First-principles data

At the DFT-PBEsol level, a L-Mg2NF(110) slab (film thickness 8.9 Å) shows a surface energy of 2.2 J/m².
At the HISS level, the (100) surface of Pb3O4 (space group Pbam) (13.6 Å film) shows a calculated band gap of 2.7 eV. Measurements on bulk Pb3O4 (red lead, P42/mbc) find a band gap of 2.14 eV.
According to DFT-PBEsol, an Y2Al3Si2(100) slab (space group C2/m) (film thickness 19.8 Å) has a surface energy of 1.4 J/m².
At the DFT-r2SCAN level, a neutral V_O center (next to 6 Zn) in CdZn5O6 (space group C2/m) (24-site supercell) shows a mean outward shift of the defect site's first shell of neighbours of -0.068 Å and a largest shift of a host atom of 0.560 Å.